Formula; Space group; System; Theory; Remark; Result
epsilon-Co; P4_132; (110) in-plane biaxial strain of -4.5%, no out-of-plane cell relaxation; GGA-PBEsol; doubtful; energy relative to the unstrained cell 85.82 meV/atom
β-TeO2; Pbca; +0.8% [001] uniaxial strain; rev-vdW-DF2; -; "energy relative to the unstrained cell 0.034 meV/atom; uniaxial stress, positive in tension 0.224 GPa"
IrN2; P2_1/c; (100) in-plane biaxial strain of -2.25%, no out-of-plane cell relaxation; GGA-PBEsol; doubtful: two programs disagree under PBEsol; energy relative to the unstrained cell 31.93 meV/atom
double perovskite NaLa2TaO6; -; (001) biaxial strain, ε = -1%; GGA-PBEsol; -; "energy relative to the unstrained cell 1.973 meV/atom; mean in-plane stress, positive in tension -2.097 GPa"
BaRh3Zn2; P6/mmm; (0001) biaxial strain, ε = -3.6%; r2SCAN+SOC; -; "energy relative to the unstrained cell 32.47 meV/atom; mean in-plane stress, positive in tension -8.582 GPa"
La3CuSnSe7; P6_3; (0001) biaxial strain, ε = -1%; r²SCAN; -; "energy relative to the unstrained cell 0.937 meV/atom; mean in-plane stress, positive in tension -0.545 GPa"
GdAgOSe; P4/nmm; (001) biaxial strain, ε = +4.5%; PET-OMat-S+D3(BJ) (machine-learned potential); -; "energy relative to the unstrained cell 29.58 meV/atom; mean in-plane stress, positive in tension 5.267 GPa"
InGa4N2As3; R3m; +2.4% [11-20] uniaxial strain; GGA-PBEsol; -; "energy relative to the unstrained cell 2.542 meV/atom; uniaxial stress, positive in tension 1.596 GPa"
PuGe; Pnma; (100) biaxial strain, ε = +0.5%; PET-OMat-S (machine-learned potential); doubtful: it relaxed to a cell whose proportions differ from the given one's by over 8%; "energy relative to the unstrained cell 0.289 meV/atom; mean in-plane stress, positive in tension 0.419 GPa"
Hf2Ge; I4/mcm; (110) biaxial strain, ε = +0.8%; SevenNet-l3i5 (machine-learned potential); -; "energy relative to the unstrained cell 1.878 meV/atom; mean in-plane stress, positive in tension 1.899 GPa"
MgTaAu6; P4/mmm; (100) biaxial strain, ε = -1.2%; PET-MAD-S 1.6 (machine-learned potential); -; "energy relative to the unstrained cell 1.367 meV/atom; mean in-plane stress, positive in tension -1.057 GPa"
La4Cu4O4SSe3; P4mm; [110] axis strained by +1.6%, remaining dimensions unchanged; PET-MAD-S 1.6 (machine-learned potential); -; "energy relative to the unstrained cell 2.198 meV/atom; uniaxial stress, positive in tension 2.405 GPa"